DFT results

trigonal PtAgC (P-3m1) was studied in r²SCAN, where its V/N equals 13.7 Å³/atom.
Within r2SCAN+rVV10, Mn2HfTe4 (P2/m) is found to have a bulk modulus K of 48 GPa.